Simulation summary

When Rh6PbGe (P-6m2, No. 187) (biaxially strained by +1.2% in the (0001) plane) is calculated with PBEsol, the density of states within about 0.2 eV of the Fermi level is 0.882 states/eV per atom.